compound, symmetry, case, theory, remark, result, experiment
Cd5STe4(11-20) slab, R3m, 6.9 Å thin film, GGA-PBE, -, surface energy per unit area 0.21 J m-2, -
LaNiBP, P4/nmm, "(100) surface, 10.1 Å film", r²SCAN, -, surface energy per unit area 1.16 J m-2, -
Al2In2P2AsSb, Pmm2, -, GGA-PBE, -, bulk elastic modulus 59 GPa, -
alpha-TiNI, Pmmn, "sheet, 2 layers", PBE+D3(BJ), -, cleavage energy 0.33 J m-2, -
WGeSi, P4/nmm, "(100) surface, 6.5 Å film", GGA-PBEsol, -, work function Φ 4.89 eV, -
cubic perovskite cesium cadmium bromide, Pm-3m, "gold substitutional on cadmium (Au(Cd)), doped with 14.3% gold", r²SCAN, -, cell length a 5.553 Å; average of the 6 shortest interatomic distances from the doping site 2.763 Å; ΔV_atom/V_atom 0.427 %, -
ilmenite-type magnesium metasilicate(11-20) slab, -, 9.6 Å thin film, GGA-PBE, -, surface energy per unit area 1.30 J m-2, -
In2AsSb, P-4m2, "tellurium substitutional on arsenic (Te(As)), 1 out of 8", r2SCAN+rVV10, -, substitutional energy 0.33 eV, -
PtCuAl3, P-3m1, "neutral platinum self-interstitial (Pt(i)), 30-atom simulation cell", GGA-PBE, -, maximum host-atom displacement Δr_max 2.851 Å, -
GeSiO4(100) slab, Cmmm, 6.1 Å thin film, PW91, -, calculated lowest direct band-gap energy E_dir 3.072 eV, -
Sn2AsI(11-20) slab, R-3m, 8.5 Å thin film, GGA-PBE, doubtful: it includes the strain energy of another functional's geometry, surface energy per unit area 0.24 J m-2, -
HgZnSSe, P3m1, -, Stillinger-Weber (force field), -, bulk elastic modulus 71 GPa, -
Au4BrCl3, Imm2, -, PBE+D3(BJ), -, average distance from Br to its 2 nearest neighbors 2.428 Å, -
Pb4SnGe, P4/mmm, -, SevenNet-l3i5 (machine-learned potential), -, volume per atom 33.3 Å³/atom, -
K2PtC2(11-20) slab, P-3m1, 10.2 Å thin film, r²SCAN, -, ionisation energy 2.21 eV, -
L10 NiFe, P4/mmm, "(110) surface, 8.7 Å film", GGA-PBE, -, work function Φ 4.31 eV, -
beta-Si3N4, P63/m, "(0001) surface, 7.3 Å film", PBE0@PBE, -, calculated band-gap energy 4.08 eV, bulk Si3N4 (amorphous): band gap = 5.0 eV (298 K)
rutile hafnium oxide(001) slab, P42/mnm, 4.8 Å thin film, HSE06, -, CBM depth below vacuum 1.88 eV, HfO2 (phase not stated): electron affinity = 2.5 eV
TaN, P-62m, "(10-10) surface, 10.6 Å film", GGA-PBE, -, surface energy per unit area 3.28 J m-2, -
NaLiNb2Br12, Pc, "freestanding sheet, 2 monolayers", LDA, doubtful, CBM depth below vacuum 5.37 eV, -
NaCr2S4, P2/m, -, PET-OMat-S (machine-learned potential), -, volume per atom 20.0 Å³/atom, -
alpha-zirconium monosilicide(100) slab, Pnma, 3.5 Å thin film, GGA-PBEsol, -, average nearest-neighbor distance 2.546 Å; film thickness (nucleus to nucleus) 1.994 Å; closest atom–atom distance 2.455 Å, -
Bi2ScSbSe2Te4, Pm, "freestanding sheet, 2 monolayers", PBE+D3(BJ), -, cleavage energy 0.41 J m-2, -
Ti2HfCN2, Immm, "bismuth substitutional on titanium (Bi(Ti)), doped with 25% bismuth", WC, -, average DOS within approximately ±0.4 eV of the Fermi level 0.375 states/eV per atom, -
wurtzite gallium nitride(10-10) slab, -, 11.2 Å thin film, GGA-PBE, -, ionisation energy 5.66 eV, GaN (P63mc): ionisation energy = 7.5 eV (p-type; sum of electron affinity and band gap)
ZrNbN2, P-6m2, -, PET-MAD-S 1.6 (machine-learned potential), -, volume per atom 11.3 Å³/atom, -
HfZrO4, P21, "(001) surface, 5.2 Å film", PET-MAD-S 1.6+D3(BJ) (machine-learned potential), -, surface energy per unit area 3.04 J m-2, -
Ta2CuAl, Pmmm, "(110) surface, 9.3 Å film", GGA-PBE, -, work function Φ 4.59 eV, -
zinc-blende gallium antimonide, F-43m, -, LDA, -, volume per atom 28.0 Å³/atom, -
CuGaW2O8, P2, "neutral tungsten-site vacancy (V(W)) (6-fold site), 24-atom simulation cell", GGA-PBEsol, -, calculated largest energy gap near the Fermi level 1.773 eV; calculated ε(lowest unoccupied) − ε(highest occupied) 0.000 eV, -
Cs2SnI6, Fm-3m, "(111) surface, 6.7 Å film", GGA-PBEsol, -, surface energy per unit area 0.06 J m-2, -
In2GaAs3, I-4m2, "(100) surface, 8.4 Å film", HSE03, -, calculated band-gap energy 1.39 eV, -